[r²SCAN+rVV10//rev-vdW-DF2] *CH₃CCHC(C)O → *CH₃CCHCC + *O over Mo(321) (remark: not checked against measurements): energy change of the surface reaction, each species adsorbed on its own = -1.62 eV
[optB88-vdW//r²SCAN+rVV10] bare Ru(0001), reaction [C5H6O2]H* + Hf(OtBu)4 → [C5H6O2]Hf(OtBu)3* + tBuOH (Hf(OtBu)4 = tetrakis(tert-butoxo)hafnium) at a full inhibitor layer of acetylacetone (enol) (bound by Hacac → C5H7O2* + ½ H2; 2.5 per nm²), less one molecule per cell,, 1.57 nm² cell (remark: not checked against measurements): reaction energy to the adsorbed products, relative to the separated reactants = -0.97 eV
[r²SCAN+rVV10//rev-vdW-DF2] reaction Ti(CH3CH(CH3)O)4(NH2)* → Ti(CH3CH(CH3)O)4* + NH2* on N/Ti-terminated TiN(100) (remark: this method puts whole depositions too far uphill): energy change of the surface reaction, each species adsorbed on its own = 0.44 eV
[rev-vdW-DF2//r²SCAN+rVV10] amorphous Al₂O₃ with 7.2 OH/nm², reaction MoCl5 → MoCl4* + Cl* at a full inhibitor layer of CF3C2H4SH (bound by CF3C2H4SH + OH* → C3H4SF3* + H2O; 2.7 per nm²), in-plane cell area 1.11 nm² (remark: not checked against measurements; a product has no bond to the surface, and might desorb; a surface atom is drawn up, over an unknown barrier; one patch of a glass that a learned potential made; other bonds change too; the slab has a lower form): reaction energy to the adsorbed products, relative to the separated reactants = -1.49 eV